| Compound | Symmetry | System | Functional | Remark | Result |
|---|---|---|---|---|---|
| 4H-SiC | P63mc | O on C's site next to O on C's site, in its lowest form at each charge | HSE | not checked against measurements | transition level above the valence band top at a hydrostatic volume change of -1.5% (0/-1) 3.088 eV; transition level above the valence band top at a hydrostatic volume change of +1.5% (0/-1) 3.095 eV; transition level above the valence band top at -2% biaxial strain in the (001) plane (0/-1) 2.955 eV |
| monoclinic HfO2 | - | Co in an interstitial position, in its lowest form at each charge | HSE | the supercell may bias an open shell's anisotropy; not checked against measurements | transition level above the valence band top at a hydrostatic volume change of -1.5% (+2/+1) 3.066 eV; transition level above the valence band top at a hydrostatic volume change of +1.5% (+2/+1) 3.052 eV; transition level above the valence band top at -2% biaxial strain in the (001) plane (+2/+1) 3.066 eV; transition level above the valence band top at +2% biaxial strain in the (001) plane (+2/+1) 3.081 eV; transition level above the valence band top at -1% strain under uniaxial stress along [100] (+2/+1) 3.058 eV; transition level above the valence band top at +1% strain under uniaxial stress along [100] (+2/+1) 3.049 eV |